{"formula": "GdCuSi", "sg": "P63/mmc", "xc": "DFT (r2SCAN)", "DOS within ~0.2 eV of E_F [states/eV per atom]": 0.316, "electron spin polarization in an energy window around E_F [%]": 63.01, "largest local spin magnetic moment μ_spin [μ_B]": 6.824}
{"formula": "CaSb2RuO6", "sg": "R3", "case": "uniaxial strain ε = -4.5% along [0001]", "xc": "OFR2", "DOS within ~0.2 eV of E_F [states/eV per atom]": 0.404, "electron spin polarization in an energy window around E_F [%]": -95.73, "largest local spin magnetic moment μ_spin [μ_B]": 1.288}
{"formula": "Co2Rh3Al3", "sg": "P4/mmm", "xc": "SOGGA", "magnetization M [Bohr magnetons per atom]": 0.4}
{"formula": "ScAsTe", "sg": "P4/nmm", "xc": "DFT (r2SCAN)", "E_f [eV atom⁻¹]": -1.1}